At the r2SCAN, from the optical spectrum level, tetragonal Li2CuSn2 (#141) shows an intraband plasma frequency of 5.07 eV.
According to r2SCAN, from the optical spectrum, hexagonal Mg2AgZn3 (#194) has an intraband plasma frequency of 6.50 eV.
According to r2SCAN+rVV10, from the optical spectrum, monoclinic K3Cu4S4 (#12) has an intraband plasma frequency of 2.00 eV.
At the r2SCAN, from the optical spectrum level, trigonal TaSeS (#156) shows an intraband plasma frequency of 4.67 eV.
According to r2SCAN, from the optical spectrum, A15 Mo3Pt (#223) has an intraband plasma frequency of 4.79 eV.
At the r2SCAN, from the optical spectrum level, Ni2GaAl2Si (I-42d) shows an intraband plasma frequency of 7.04 eV.
According to r2SCAN, from the optical spectrum, rutile rhodium dioxide has an intraband plasma frequency of 3.11 eV.
At the r2SCAN+rVV10, from the optical spectrum level, trigonal YSiBr (#164) shows an intraband plasma frequency of 3.97 eV.
According to PBE, from the optical spectrum, cubic LiThCu4 (#216) (wavelength: 633, thickness: 10) has an intraband plasma frequency of 3.75 eV.
At the PBEsol, from the optical spectrum level, orthorhombic TaReP (#62) (wavelength: 633, thickness: 10) shows an intraband plasma frequency of 3.56 eV.
According to r2SCAN, from the optical spectrum, cubic Li2CuSi (#216) has an intraband plasma frequency of 7.04 eV.
At the r2SCAN+rVV10, from the optical spectrum level, cubic ordered Na0.5Li0.5Bi (#225) shows an intraband plasma frequency of 8.74 eV.
At the r2SCAN, from the optical spectrum level, cubic LiMgAgIn (#216) shows an intraband plasma frequency of 7.05 eV.
At the r2SCAN, from the optical spectrum level, C15b Laves phase MgCu4Sn shows an intraband plasma frequency of 4.27 eV.
At the r2SCAN, from the optical spectrum level, ZrCuSiP (P4/nmm) (wavelength: 633, thickness: 10) shows an intraband plasma frequency of 3.26 eV.
According to PBEsol, from the optical spectrum, Na2InSn (Pmmm) (wavelength: 633, thickness: 10) has an intraband plasma frequency of 7.49 eV.
According to r2SCAN, from the optical spectrum, hexagonal Mg3B5C (#189) has an intraband plasma frequency of 5.68 eV.
According to r2SCAN+rVV10, from the optical spectrum, Sc2RhH2 (I4/mmm) has an intraband plasma frequency of 4.13 eV.
According to PBEsol, from the optical spectrum, cubic Y4PtTe3 (#221) (wavelength: 633, thickness: 10) has an intraband plasma frequency of 3.63 eV.
At the PBEsol, from the optical spectrum level, tetragonal calcium nickel nitride (CaNiN) (#123) (wavelength: 633, thickness: 10) shows an intraband plasma frequency of 4.69 eV.
At the r2SCAN, from the optical spectrum level, trigonal LiMgGa (#156) shows an intraband plasma frequency of 6.04 eV.
At the PBEsol, from the optical spectrum level, monoclinic Y6Se5 (#12) (wavelength: 633, thickness: 10) shows an intraband plasma frequency of 2.62 eV.
At the PBEsol, from the optical spectrum level, VS2 (P-3m1) (wavelength: 633, thickness: 200) shows an intraband plasma frequency of 3.89 eV.
According to r2SCAN, from the optical spectrum, orthorhombic NbIrB3 (#63) has an intraband plasma frequency of 4.49 eV.